Formula	Space group	Case	Method	Isomer shift against InSb (Sb) [mm/s]	Quadrupole coupling (Sb) [mm/s]	Field gradient Vzz (Sb) [×10²¹ V/m²]	Field gradient's asymmetry (Sb)
Fr1 Pd2 Sb1	Pmmn	121Sb Mössbauer spectrum	r²SCAN+rVV10	1.72	2.02	-4.60	0.91
SrCaZnSbAs	Cmc21	121Sb Mössbauer spectrum	r²SCAN+rVV10	1.38	6.53	-14.9	0.27
Au2 Dy5 Sb1	I4/mcm	121Sb Mössbauer spectrum	r2SCAN	1.71	2.37	-5.40	0.00
Rb2LiAlSb2	Ibam	121Sb Mössbauer spectrum	r²SCAN+rVV10	1.08	6.11	-13.9	0.10